DFT results

ordered Cd0.875Zn0.125Te in #216, C_i; r2SCAN+rVV10; volume that one added C atom takes up 4.6 Å³; change of the cell's net moment with one C atom added 0.00 μB
La2MgNbO6 in #14, Cl_i; r2SCAN (remark: with one O atom pushed out of its site); volume that one added Cl atom takes up 20.9 Å³
Ba3Bi2O8(01-15) slab in #166; r2SCAN (remark: perhaps lowered by a distortion); surface energy 0.52 J/m²
baddeleyite-type NbON in P21/c; r2SCAN; density 6.34 g/cm³; energy above competing phases -68 meV/atom; cohesive energy 6.66 eV/atom
Sc2Mo in #63; r2SCAN; mean surface energy of the equilibrium shape 1.18 J/m²; share of the equilibrium shape on its main form of face 36 %; flatness of the equilibrium shape 1.45; elongation of the equilibrium shape 1.1; sphericity of the equilibrium shape 0.89; formation energy of a 5 nm particle 0.396 eV per atom
BiCuOS in P4/nmm, Ni on Cu's site; r2SCAN, against HSE06's band edges; defect's donor level, below the conduction-band bottom 0.47 eV; defect's deepest level, from the nearer band edge 0.47 eV; dopant acceptor level above the valence-band top 0.98 eV
Ba6Ag5 in #71; revTPSS; magnetic moment 0.00 μB per atom
LiNi3Ga4(1 1 0) slab in #229, sites: 2; RPA, on RPBE's structures; adsorption energy of CO in the RPA -0.61 eV
WPt in #227; r2SCAN; computed band gap 0.00 eV
ScTi5N6 in #12; r2SCAN; formation energy -1.98 eV per atom
Gd2Zn6Ge3 in P-62m; r2SCAN; formation energy -0.44 eV per atom
B2 MnNi; r2SCAN; elongation of the equilibrium shape 1; flatness of the equilibrium shape 1; mean surface energy of the equilibrium shape 2.114 J/m²; formation energy of a 5 nm particle -0.087 eV per atom; sphericity of the equilibrium shape 0.96
Sr3GeS4 in #31; r2SCAN+rVV10; magnetic moment 0.00 μB per atom
Mg18Zn8TiO27(1 0 0) slab in #166; r2SCAN; surface energy 0.95 J/m²
La3PdCu3 in #63; r2SCAN; bulk modulus 67 GPa
ordered TiGe1.5Si0.5 in #20, Co_i; r2SCAN; binding energy of one added Co atom -1.00 eV; volume that one added Co atom takes up 17.0 Å³; change of the cell's net moment with one Co atom added 0.00 μB
CePt2In6Pb(1 0 5) slab in #139; RPBE; work function 3.65 eV
ziesite (Cu2V2O7), (0 0 1)-oriented surface; r2SCAN; surface energy 0.65 J/m²
Ir3Si5 in #14, Al_i; r2SCAN, against HSE06's band edges; defect's deepest level, from the nearer band edge 0.65 eV
K2Ni3F8 in #12; r2SCAN+U; shear modulus 18 GPa; Young's modulus 49 GPa
Sc2Mg3Ru in P4/mmm; r2SCAN+rVV10; magnetic moment 0.00 μB per atom
Cu2CdSiSe3S in Cm; r2SCAN; volume 21.5 Å³ per atom
MgTi3N4 in C2/m; r2SCAN; bulk modulus 260 GPa
Ni5(PO4)4(1 -1 0) slab in #2; r2SCAN; adsorption energy of NH3 by r2SCAN -1.76 eV
CoCd4In7Sn4As16 in I-4; r2SCAN+rVV10; shear modulus 24 GPa; Young's modulus 63 GPa
MgHf3(1 0 0) slab in #221; r2SCAN; surface energy 1.77 J/m²
AgZnGaTe3(1 0 0) slab in #20; r2SCAN; surface energy 0.35 J/m²
AlGeTe3 in P-31m; evGW0 from r2SCAN; least direct gap by evGW0 2.07 eV
Ba5Co5O14 in P-3m1; r2SCAN+rVV10 (remark: the magnetic order is undecided); largest atomic moment 2.78 μB; magnetisation 0.40 T; lead of parallel spins over the best other order 1 meV per magnetic atom
Ti3Rh5(0 4 1) slab in #55; r2SCAN (remark: on (041), with the saddle 0.74 eV below the gas); barrier to splitting gaseous H2O in r2SCAN 0.00 eV
Ta2Se in #12; r2SCAN; magnetic moment 0.00 μB per atom
Mn5Ge in Cmmm; r2SCAN (remark: the magnetic order is undecided); magnetic moment 0.40 μB per atom